HgBeS2 (R3m) by hybrid DFT (HSE06) → calculated max. energy gap near EF 1.802 eV, calculated gap between the highest occupied and lowest unoccupied levels 1.802 eV
Sn2PbSSe2 (I4/mmm), neutral sulfur vacancy (V_S), 30 atoms per supercell by B3LYP+SOC → calculated max. energy gap near EF 0.425 eV, calculated gap between the highest occupied and lowest unoccupied levels 0.425 eV
AuKC2 (P4/mmm), substitutional silver on the gold site (Ag_Au), 1 in every 8 substituted by hybrid DFT (HSE06) → calculated max. energy gap near EF 2.928 eV, calculated gap between the highest occupied and lowest unoccupied levels 2.928 eV
ordered Hg0.25Zn0.75Se (Pmn2_1), substitutional bismuth on the mercury site (Bi_Hg), 1 in every 4 substituted by DFT (r2SCAN) → calculated max. energy gap near EF 1.337 eV, calculated gap between the highest occupied and lowest unoccupied levels 0.000 eV